DFT results

Formula, Case, Method, Remark, Result
V_Si near the Al2O3/4H-SiC(0001) interface, "5.9 Å into the 4H-SiC from interface 1, the Si face, (0001), of 4H-SiC against Al2O3, at a site bonded to 4 C", HSE, one site in one model; this method missed its lab check, isotropic C-13 hyperfine coupling of the atom with the most spin (charge state -1) 42.7 MHz
H interstitial near the SiO2/4H-SiC(1-100) interface, "1.7 Å into the amorphous SiO2 from interface 1, bonded to 1 O at charge +1, bonded to 1 O at charge -1", HSE, "one site in one model; its rebonding leaves an atom further out short of a bond; involves a charge that breaks a bond of the interface's own; the H stays a proton, with its electrons on the stack's own atoms; this method missed its lab check", isotropic C-13 hyperfine coupling of the atom with the most spin (charge state 0) 105.0 MHz